Calculated properties

At the PBEsol+DMFT at 600 K with no U on the anions level, FeMg₃O₄ in C2/m, no. 12 (double counting: following, bands: pbesol, kelvin: 600) shows a magnetic ions' share of the states at the poorer edge of the gap by DMFT, taken as 0 if there is no gap or a wide band sets it of 0.00 %.
According to DD-r2SCANH with spin-orbit coupling, Ga2Ge2O7 in P21/c has an excess of the least direct gap over the band gap by DD-r2SCANH of 0.00 eV.
According to r²SCAN, a (010)-oriented AlOZr₃ surface in Cmcm, no. 63 has a surface energy of 1.59 J/m2.
At the r²SCAN level, Ca₂GePt₂ in C2/c, no. 15 shows a net magnetic moment of 0.00 μB/atom.
According to r²SCAN, zincblende GeSi has a formation energy of 0.01 eV/atom.
At the r²SCAN level, a (110)-oriented Al₃TaZr₄ surface in I4/mcm, no. 140 shows a surface energy of 1.93 J/m2.
According to r²SCAN, MgZn2-type Mo₂Ni₃Si has a bulk modulus of 261 GPa.
According to r²SCAN, a (211)-oriented AgLa₅S₈ surface in I4̄, no. 82 has a surface energy of 0.63 J/m2.
At the r2SCAN with spin-orbit coupling in second variation level, Fe₃GeNi₁₂ in P4/mmm, no. 123 shows an orbital moment of the most magnetic atom in r2SCAN of 0.043 μB.
According to r²SCAN, Al₃MnPd₄ in R3̄m, no. 166 has a density of 8.10 g/cm³, an energy above competing phases of 19 meV/atom, a cohesive energy of 4.61 eV/atom and a states at Fermi level of 0.32 per eV per atom.
According to r²SCAN, AlCuHo in P6̄2m, no. 189 has a shear modulus of 46 GPa and a Young's modulus of 118 GPa.
At the r²SCAN level, a (012)-oriented FeMn surface in Pmma, no. 51 (remark: perhaps lowered by a distortion) shows a surface energy of 1.75 J/m2.